Simulation summary

compound, space group, method, formation energy from the elements [eV per atom]
Nb2Fe3Co, P63/mmc, r2SCAN, -0.04
Pt₂Rh₂Ti₃, C2/m, r2SCAN, -0.90
Al₃CuTi₆, P2₁/m, r2SCAN, -0.29
Bi₂Pd₁₅Sr₂, R3̄m, r2SCAN, -0.27
LiIn2CrCl6, Fm-3m, r2SCAN+U, -1.35
SnBa₂Te₄, P2₁/m, r2SCAN+rVV10, -1.28
apatite-type V₃Sr₅O₁₂Br, -, r2SCAN, -3.10
TaCoSr₄O₈, Cmmm, r2SCAN+U, -2.95